Calculated properties

DFT-HSE06 predicts that the Li–Ti complex (LiGa–TiGa) in β-Ga2O3 (space group C2/m, #12) (charge +1, spin 1, on the Ga site with 4 O at a mean 1.84 Å and the Ga site with 6 O at a mean 2.00 Å, about C1 symmetry, nucleus: Ti with 6 O at 1.75 to 2.21 Å, part of the defect, 4.55 Å from the atom with the most spin) has a net spin within the atom's Voronoi cell of -0.001 electrons and an atomic d spin population ρd (PAW sphere) of -0.001 electrons.

r2SCAN+rVV10 predicts that TMCS on bare Ni(100) (coverage 1.04 per nm², intact) (remark: at best metastable, as a reacted form is lower in r2SCAN+rVV10) has a closest bonding distance of adsorbate Cl to surface Ni of 2.32 Å, a maximum change in Si–Cl bond length upon adsorption of 0.066 Å and a maximum change in Si–C bond length upon adsorption of -0.010 Å.

DFT-r2SCAN predicts that an O atom (bonded to 4 In; 3.14 Å from the defect) at interstitial H (charge +1; as a hydroxyl; nearest metals In at 2.6 Å, In at 2.7 Å, In at 2.8 Å, In at 2.9 Å and In at 2.9 Å) in glassy In2O3 (remark: not checked against measurements; a learned potential made the glass; without the cell's charged background, about 0.2 eV higher per unit of positive charge; with the core hole its sign may differ) has an initial-state O 1s core-level shift (CLS) from the mean O binding energy in the defect-free film of 0.35 eV and an initial-state contribution to the O 1s binding energy shift, referenced to the same atom with no defect present of 0.14 eV.

DFT-HSE06 gives the S–vacancy complex (SP–VP) in zincblende InP (charge +1, spin 1/2, about C1 symmetry, nucleus: In with 3 P at 2.56 to 2.60 Å and 1 In at 3.22 Å, with the most spin) (remark: this charge is never the stable one; the isotropic part lacks core polarization) a smallest-magnitude principal component of the indium-115 hyperfine interaction of 1777 MHz, a ¹¹⁵In A-tensor principal component (middle in magnitude) of 1787 MHz and a ¹¹⁵In hyperfine A-tensor eigenvalue with the largest absolute value of 2045 MHz.

r2SCAN+rVV10 gives the band of the antisymmetric deformation of CH3 bonded to Si (the lower in wavenumber of 2 such; 5 modes per cell) at the reacting site after the step SiMe3Cl → SiMe3* + Cl* on clean α-Al2O3(0001) surface (1.4 nm² cell) (remark: not checked against measurements; other bonds also changed, which the equation doesn't show; the product may have lower forms) a surface-normal component of the infrared intensity per cell of 9.2 km/mol.

PBEsol (partly with r2SCAN force constants) + T-matrix and Boltzmann transport predicts that a P interstitial defect (P(i)) in α-GaN (neutral, 1 unpaired electron, 1e20 defects/cm³, averaged over directions) (remark: the same calculation in r2SCAN missed its lab check; leaves out scattering by the defect's spin or reorientation; from a small supercell, whose images affect the defect strongly) has a phonon thermal conductivity at room temperature including only the defect's force-constant perturbation and not its mass of 98.5 W m⁻¹ K⁻¹.

binary-encounter-Bethe (BEB) theory on G0W0 levels//ωB97X-D3(BJ) gives gaseous Ta(OH)4 (name: tetrahydroxotantalum) (remark: not checked against measurements) a total electron-impact ionization cross section Q_ion(50 eV) of 12.4 Å², a total electron-impact ionization cross section Q_ion(70 eV) of 13.5 Å², a total electron-impact ionization cross section Q_ion(100 eV) of 13.5 Å², a total electron-impact ionization cross section Q_ion(200 eV) of 11.4 Å², a total electron-impact ionization cross section Q_ion(500 eV) of 6.98 Å² and a total electron-impact ionization cross section Q_ion(1000 eV) of 4.31 Å².

r2SCAN on HSE06 geometries gives the Sr–Sr complex (SrHf–SrHf) in ferroelectric orthorhombic HfO2 (charge -1, spin 1/2, about C1 symmetry, nucleus: Hf with 7 O at 2.02 to 2.29 Å, 3.99 Å from the atom with the most spin) (remark: the electron may be partly the host's own; the isotropic part lacks core polarization) an A_iso(¹⁷⁷Hf) of 25.7 MHz and a ¹⁷⁷Hf anisotropic hyperfine parameter b (A∥ = a + 2b) of 6.26 MHz.

r2SCAN+rVV10 gives an N atom (bonded to 2 C, and to Si of the surface) of intact adsorbed pyridine on amorphous Si3N4 with 4.3 F and 4.3 NH per nm² (coverage 0.86 per nm²) (remark: one small patch, and a learned potential made the glass; the surface is metastable, as it has a lower form) a bond distance R(N–C) of 1.34 Å, an adsorbate–surface N–Si bond length of 2.12 Å and a Δz above the uppermost heavy atom of the adsorbate-free surface of 0.1 Å.

r2SCAN on HSE06 geometries gives the S–Ti complex (SC–TiSi) in 4H-SiC (4H polytype, charge 0, spin 1, on the quasi-cubic site of C and the quasi-cubic site of Si, about C3v symmetry, nucleus: Ti with 4 C at 2.05 to 2.50 Å and 1 S at 2.31 Å, part of the defect and with the most spin) a net spin within the atom's Voronoi cell of 1.146 electrons.

ωB97M-V//ωB97X-D3(BJ) gives gaseous SbCl2(SMe2) (name: dichloro(dimethyl sulfide)antimony) (remark: not checked against measurements; a ground state's spin is unsure) an adiabatic EA (anion relaxes to weakly associated fragments) of 1.91 eV.

optB88-vdW on rev-vdW-DF2 geometries predicts that an ordered monolayer of the thiol C12H26S (R-SH → RS* + H*, R = dodecyl, H* on a surface anion) on bare MgO(100) (3.79 molecules per nm², 1 per cell) (remark: this kind of calculation missed its lab check; such changes were mostly too negative; protons moved, so the layer isn't quite the equation's product) has a work function change upon coating (vacuum level shift, no band bending) of -1.02 eV.

DFT-r2SCAN predicts that hexagonal Be (space group P63/mmc, #194) (in tension along [2-1-10], other stresses relaxed) has a true stress σ at a tensile strain of 1% of 3.07 GPa, a true stress σ at a tensile strain of 2.5% of 7.19 GPa, a true stress σ at a tensile strain of 5% of 12.8 GPa, a true stress σ at a tensile strain of 7.5% of 17.2 GPa, a true stress σ at a tensile strain of 10% of 20.2 GPa and a true stress σ at a tensile strain of 12.5% of 21.6 GPa.

PBEsol on HSE06 geometries gives the Al–Al complex (AlSi–AlSi) in orthorhombic Si2N2O (space group Cmc21, #36) (charge +1, spin 3/2, about C1 symmetry, nucleus: Si with 1 O at 1.61 Å and 3 N at 1.71 to 1.74 Å, 1.74 Å from the atom with the most spin, mean of 2 alike) (remark: not a gapped ground state in this method; the isotropic part lacks core polarization) an isotropic hyperfine interaction with the ²⁹Si nucleus of 6.88 MHz and an anisotropic ²⁹Si hyperfine constant b (A∥ = a + 2b) of 0.15 MHz.

HSE06 on r2SCAN geometries gives a Ga atom (neighbours O at 1.81, 1.86 and 1.93 Å; H at 1.58 Å; nearest metal Ga at 3.18 Å; 1.58 Å from the defect) at an O vacancy holding one H (charge -1; as H on metal; the missing O was bonded to 2 In and 1 Ga; nearest metals Ga at 1.6 Å, In at 2.4 Å, In at 2.5 Å, Ga at 3.2 Å and Ga at 3.4 Å) in amorphous In-Ga-O with In:Ga = 1:2 (remark: such values missed their lab check; a learned potential made the glass; metals trap two of the electrons, and in HSE06 such forms are almost never as stable as charge +1; includes a lasting rearrangement of the glass; the sign means little, as η is near 1) a ⁷¹Ga quadrupole coupling constant (C_Q) of -22.8 MHz and an EFG asymmetry parameter η of 0.94.

r2SCAN+rVV10 gives the band of the O-H stretch of OH bonded to Ga (2 modes per cell) at the reacting site before the step Ga-O-H* + HfCl4 → Ga-O-HfCl3* + HCl (earlier: GaMe3 binds at O-H and loses Me as CH4, then H2O replaces the grafted group's Me with OH, releasing CH4 (twice)) on α-cristobalite SiO2(101) with 4.9 single silanols per nm² (1.6 nm² cell) (remark: such values missed their lab check in r2SCAN+rVV10) a min. harmonic freq. in the band of 3814 1/cm, a maximum harmonic wavenumber among the band's modes of 3830 1/cm, a harmonic frequency (E ⊥ surface) of 3824 1/cm and a ν̃_harm for in-plane polarised light of 3819 1/cm.